First-principles data

formula, symmetry, method, remark, formation energy per atom [eV atom⁻¹]
AlB3N3As, Pm, SevenNet-l3i5 (machine-learned potential), -, -0.60
KNaGe2H6, Pm, DFT-r2SCAN, -, -0.12
InAu2ZnAl, P3m1, SevenNet-0 (machine-learned potential), -, -0.26
scandium hafnium oxide (Sc2HfO4), Cmmm, SevenNet-0 (machine-learned potential), -, -3.06
Ca2AgPtIn4, Amm2, SG4, -, -0.53
SiAsS, P-1, vdW-DF3-opt1, -, -0.35
barium tin sulfide (BaSnS3), C2/m, DFT-PBEsol, -, -1.15
Cd5Se3Te2, R3m, DFT (LDA), doubtful: it includes the strain energy of another functional's geometry, -0.43
lead iridium fluoride (PbIrF6), R-3, DFT-PBEsol, -, -1.80
RuTaCN, Amm2, DFT-HSE06, -, -0.14
francium potassium yttrium chloride (Fr2KYCl6), Fm-3m, DFT-PBEsol, -, -2.18
Sc2Y, I4/mmm, MACE-MPA-0 (machine-learned potential), -, 0.06